When diffusion of the pair of substitutional Mo and a vacancy on Si sites along the (131) twin boundary in C54 TiSi2 (axes labelled shortest to longest as a, b, c) is calculated with RPBE (remark: not checked against measurements), the migration barrier (along [10-1]) is 1.60 eV, the migration barrier (in the plane, perpendicular to [10-1]) is 2.28 eV, the migration barrier in the easiest direction minus the bulk's is 0.49 eV and the migration barrier in the easiest direction minus the bulk's, plus the segregation energy is -1.18 eV.
When diffusion of the interstitial O in bulk NiSi2 is calculated with GGA-PBEsol (remark: the same calculation in r2SCAN missed its lab check), the migration barrier is 0.74 eV.
We ran r2SCAN meta-GGA on Pt migration by the vacancy mechanism in IrAl [Pm-3m] (on Al's site, paired with a vacancy of Al) (remark: not checked against measurements; the ideal crystal is unstable in this method; an upper bound; activation energies built on it missed their lab check) and found that its migration barrier (in all three dimensions) is 2.65 eV and its top of the highest hop in which the guest moves (above the lowest guest-vacancy pair) is 1.39 eV.
We ran optB86b-vdW on r2SCAN geometries on Mn diffusion by exchange with a vacancy in TiRu [Pm-3m] (occupying the Ru lattice site, associated with a missing Ru atom) (remark: not checked against measurements; an upper bound; activation energies built on it missed their lab check) and found that its migration barrier (in all three dimensions) is 4.05 eV and its top of the highest hop in which the guest moves (above the lowest guest-vacancy pair) is 3.43 eV.
When Ru diffusion by exchange with a vacancy in ZrSi<sub>2</sub> [Cmcm] (Zr-site substitution with a V_Zr partner, c < a < b setting) is calculated with optB86b-vdW on r2SCAN geometries (remark: not checked against measurements; activation energies built on it missed their lab check), the migration barrier (along [100]) is 3.53 eV, the upper bound on the migration barrier (within the (010) plane) is 3.78 eV, the upper bound on the migration barrier (in all three dimensions) is 5.11 eV and the top of the highest hop in which the guest moves (above the lowest guest-vacancy pair) is 3.53 eV.
When Ge diffusion by exchange with a vacancy in NbN [P-6m2] (occupying the Nb lattice site, associated with a missing Nb atom) is calculated with PBEsol on r2SCAN geometries (remark: not checked against measurements; activation energies built on it missed their lab check), the migration barrier (within the (001) plane) is 2.41 eV, the upper bound on the migration barrier (in all three dimensions) is 3.44 eV and the top of the highest hop in which the guest moves (above the lowest guest-vacancy pair) is 0.09 eV.
When interstitial Cr (Cr<sub>i</sub>) diffusion in ZrC [Fm-3m] is calculated with optB86b-vdW on r2SCAN geometries (remark: not checked against measurements), the migration barrier (in all three dimensions) is 1.20 eV and the solution energy at the highest saddle (against bulk Cr) is 7.32 eV.
We ran PBEsol on r2SCAN geometries on interstitial Sb (Sb<sub>i</sub>) diffusion in WSi<sub>2</sub> [I4/mmm] (remark: not checked against measurements) and found that its migration barrier (within the (001) plane) is 2.95 eV and its upper bound on the migration barrier (in all three dimensions) is 4.03 eV.